DFT results

## Ga$_2$Si$_2$O$_7$ in C2/m, monoclinic
DFT-r2SCAN results
formation energy: -2.54 eV/atom

## P-6m2 WN(10-10) on P3121 Te(10-10)
r2SCAN+rVV10 results
shortest distance across: 2.92 Å
interface dipole: 0.443 eV